DFT results

Q: What does r²SCAN give for tetragonal MoSi2 (I4/mmm) (C11b structure, uniaxial [100] tension superimposed on a constant hydrostatic tensile stress of 2 GPa, other stress components relaxed, stress and strain relative to the hydrostatic state) (remark: past the first instability in r2SCAN)?
A: The ε_trans (⊥ load, ⊥ [010]) at ε_axial = +15% is -1.6 %, the ε_trans (⊥ load, ⊥ [010]) at ε_axial = +16.6% is -1.7 %, the ε_trans (⊥ load, ⊥ [010]) at ε_axial = +17.5% is -1.7 %, the ε_trans (⊥ load, ⊥ [010]) at ε_axial = +18.1% is -1.8 %, the ε_trans (⊥ load, ⊥ [010]) at ε_axial = +18.8% is -1.7 % and the ε_trans (⊥ load, ⊥ [010]) at ε_axial = +20% is -1.6 %.

Task: estimate the r²SCAN result for cubic Mo (Im-3m) ([110] tensile deformation with full transverse and shear relaxation).
Answer: transverse strain ε_[001] under an applied tensile strain of 1% -0.2 %, transverse strain ε_[001] under an applied tensile strain of 2.5% -0.4 %, transverse strain ε_[001] under an applied tensile strain of 5% -0.7 %, transverse strain ε_[001] under an applied tensile strain of 7.5% -1.0 %, transverse strain ε_[001] under an applied tensile strain of 10% -1.3 % and transverse strain ε_[001] under an applied tensile strain of 12.5% -1.7 %

Task: estimate the r²SCAN result for CoSi2 (Fm-3m) (fluorite-type structure, under a constant hydrostatic tension of 2 GPa, in tension along [111], other stresses relaxed, stress and strain counted from the hydrostatic state).
Answer: ε_trans (⊥ load, ⊥ [1-10]) at ε_axial = +1% -0.3 %, ε_trans (⊥ load, ⊥ [1-10]) at ε_axial = +2.5% -0.7 %, ε_trans (⊥ load, ⊥ [1-10]) at ε_axial = +5% -1.4 %, ε_trans (⊥ load, ⊥ [1-10]) at ε_axial = +7.5% -2.2 % and ε_trans (⊥ load, ⊥ [1-10]) at ε_axial = +8.8% -2.6 %

Q: What does r²SCAN give for cubic Rh (Fm-3m) ([111] tensile deformation with full transverse and shear relaxation) (remark: run without spin, though a magnetic state lies lower at the highest stress)?
A: The transverse strain ε_[1-10] under an applied tensile strain of 1% is -0.2 %, the transverse strain ε_[1-10] under an applied tensile strain of 2.5% is -0.5 %, the transverse strain ε_[1-10] under an applied tensile strain of 5% is -0.9 % and the transverse strain ε_[1-10] under an applied tensile strain of 7.5% is -1.3 %.

Q: What does r²SCAN give for cubic Al (Fm-3m) (under [100] uniaxial compressive stress)?
A: The lateral strain ε_lat normal to the plane containing the load axis and [010] at 0.8% longitudinal compressive strain is 0.3 %, the lateral strain ε_lat normal to the plane containing the load axis and [010] at 2% longitudinal compressive strain is 0.7 %, the lateral strain ε_lat normal to the plane containing the load axis and [010] at 4% longitudinal compressive strain is 1.4 %, the lateral strain ε_lat normal to the plane containing the load axis and [010] at 6% longitudinal compressive strain is 2.3 %, the lateral strain ε_lat normal to the plane containing the load axis and [010] at 8% longitudinal compressive strain is 3.3 % and the lateral strain ε_lat normal to the plane containing the load axis and [010] at 10% longitudinal compressive strain is 4.3 %.

Q: What does r²SCAN give for cubic InP (F-43m) (under [111] uniaxial compressive stress)?
A: The transverse strain along [1-10] at 0.8% compressive strain is 0.2 %, the transverse strain along [1-10] at 2% compressive strain is 0.5 %, the transverse strain along [1-10] at 4% compressive strain is 1.0 %, the transverse strain along [1-10] at 6% compressive strain is 1.5 %, the transverse strain along [1-10] at 8% compressive strain is 2.0 % and the transverse strain along [1-10] at 10% compressive strain is 2.6 %.

Q: What does r²SCAN give for TiN (Fm-3m) (in tension along [111], other stresses relaxed) (remark: past the first instability in r2SCAN)?
A: The transverse strain ε_[1-10] under an applied tensile strain of 17.5% is -2.9 %, the transverse strain ε_[1-10] under an applied tensile strain of 20% is -3.2 %, the transverse strain ε_[1-10] under an applied tensile strain of 22.5% is -3.3 %, the transverse strain ε_[1-10] under an applied tensile strain of 25% is -3.5 %, the transverse strain ε_[1-10] under an applied tensile strain of 27.5% is -3.6 % and the transverse strain ε_[1-10] under an applied tensile strain of 30% is -3.7 %.

Task: estimate the r²SCAN result for hexagonal GaN (P6_3mc) (WZ, [2-1-13] tension, other σij = 0).
Answer: ε_trans (⊥ load, ⊥ [01-10]) at ε_axial = +15% -5.4 %, ε_trans (⊥ load, ⊥ [01-10]) at ε_axial = +17.5% -6.4 %, ε_trans (⊥ load, ⊥ [01-10]) at ε_axial = +20% -7.4 %, ε_trans (⊥ load, ⊥ [01-10]) at ε_axial = +21.2% -7.7 % and ε_trans (⊥ load, ⊥ [01-10]) at ε_axial = +22.5% -5.2 %